Sn<sub>2</sub>RhVTe<sub>6</sub>, atomically thin sheet | DFT-PBE | work function 4.80 eV
RuPtGeSi (001) in P2<sub>1</sub>, No. 4, 9.9 Å film | DFT-HSE06 | work function 4.59 eV